Simulation summary

Task: estimate the optB88-vdW//r2SCAN+rVV10 result for the reaction [C4H9S]* + Ru(EtCp)(dmpd) → dmpd* + [C4H9S]Ru(EtCp) (Ru(EtCp)(dmpd) = (2,4-dimethylpentadienyl)(ethylcyclopentadienyl)ruthenium) at a full inhibitor layer of butanethiol (bound by BuSH → C4H9S* + ½ H2; 5.7 per nm²), less one molecule per cell, on bare Ru(0001) slab (simulation cell cross-section 1.57 nm²) (remark: not checked against measurements; a higher saddle may lie on the way; from a constrained structure, not a true saddle).
Answer: ΔE‡ relative to the separated reactants 2.81 eV and activation energy from the adsorbed state 3.64 eV

Q: What does HSE06-D3(BJ)//r2SCAN+rVV10 give for the reaction [C5H7O2]* + Hf(NEtMe)4 → NEtMe* + [C5H7O2]Hf(NEtMe)3* (Hf(NEtMe)4 = tetrakis(ethylmethylamido)hafnium) at a full inhibitor layer of acetylacetone (enol) (bound by Hacac + OH* → C5H7O2* + H2O; 3.3 per nm²) on a-HfO2 slab with 6.7 surface OH per nm² (simulation cell cross-section 1.19 nm²) (remark: not checked against measurements; a higher saddle may lie on the way; an unconfirmed saddle; one patch of a glass that a learned potential made)?
A: The ΔE‡ relative to the separated reactants is 1.83 eV.

Q: What does ωB97M-V//r2SCAN+rVV10 with a CCSD(T) cluster correction give for the reaction Si2H6 → SiH2(SiH3)* + H* (opening one of the surface's Si-Si bonds) on Si(100)-(2×1), with one H on each dimer atom (1.18 nm² cell) (remark: r2SCAN+rVV10 missed its lab check on barriers)?
A: The ΔE‡ relative to the separated reactants is 2.04 eV.

Q: What does ωB97M-V//r2SCAN+rVV10 give for the reaction O-[C3H9Si]* + HfCl4 → O-HfCl3* + [C3H9Si]Cl at a full inhibitor layer of (dimethylamino)trimethylsilane (bound by SiMe3(NMe2) + H* → SiC3H9* + C2H7N; 2.7 per nm²) on a-Al2O3 slab with 7.2 surface OH per nm² (simulation cell cross-section 1.11 nm²) (remark: not checked against measurements; one patch of a glass that a learned potential made; the slab has a lower form)?
A: The ΔE‡ relative to the separated reactants is 0.23 eV, the activation energy from the adsorbed state is 1.31 eV, the reaction energy from the separated reactants to the adsorbed products is -0.55 eV and the reaction energy to the fully separated products, referenced to the separated reactants is -0.96 eV.